Compound & Space group & System & Theory & Result \\
\hline
ordered CdS$_{0.5}$Se$_{0.5}$ (11-20) & R3m & 4.2 Å film & GGA-PBE & ionization energy 5.8 eV \\
ZrHfSiO$_{6}$ & P2 & - & LDA & theoretical band gap 4.5 eV \\
ordered Zr$_{0.25}$Ti$_{0.75}$ (0001) & P6$_{3}$/mmc & 7.0 Å film & rev-vdW-DF2 & density of states within about 0.2 eV of the Fermi level 1.858 states/eV per atom \\
HfZrPtS$_{6}$ & - & neutral S on the Pt site in a sheet, 36-atom cell & HSE06@PBE & theoretical widest gap near the Fermi level 2.233 eV; theoretical gap between filled and empty levels 2.233 eV \\
ordered W$_{0.5}$Mo$_{0.5}$S$_{0.5}$Te$_{1.5}$ & P3m1 & neutral Te vacancy (site 3 of 3), 24-atom cell & LDA & net spin moment of the cell 0.090 μB; largest spin moment on one atom 0.028 μB \\
NiAl (11-20) & R-3m & 4.1 Å film & GGA-PBEsol & density of states within about 0.2 eV of the Fermi level 0.908 states/eV per atom \\
CsHgBr3 & Pm-3m & - & GGA-PBEsol & highest zone-centre vibration of the computed cell 166.8 cm⁻¹ \\
InAlS$_{3}$ & R3c & - & r²SCAN & volume 20 Å³ per atom \\